LDA predicts that GeSc₂S₂Te₂ (space group I4̄m2, tetragonal) has an orientationally averaged effective hole mass (harmonic average) of 0.266 m_e.

LDA predicts that h-BN (+3.6% shear strain between [1-100] and [11-20]) (remark: doubtful) has an orientationally averaged effective hole mass (harmonic average) of 0.969 m_e.